adsorbate-free Mo(110) against non-crystalline Si3N4 with 4.3 NH2 and 4.3 NH per square nanometre, initial uptake of bis(acetylacetonato)dioxomolybdenum after the inhibitor (dimethylamino)trimethylsilane (100 Pa; a layer with a one-molecule gap in each cell wherever it stays), precursor pressure of 10 Pa by transition-state theory on optB88-vdW//r2SCAN+rVV10 (no better than guessing on published processes) (remark: r2SCAN+rVV10 missed its lab check on sticking probabilities; first steps on ideal surfaces, not a film's selectivity; one patch of a glass that a learned potential made; the slab has a lower form; this approach missed its lab check on selectivity; uptake on Mo(110) may be too high; uptake on Si3N4 may be too low) → log10 of the uptake rate ratio of Mo(110) to Si3N4 at 150 °C 0.1, log10 of the uptake rate ratio of Mo(110) to Si3N4 at 250 °C 0.8, log10 of the uptake rate ratio of Mo(110) to Si3N4 at 350 °C 1.7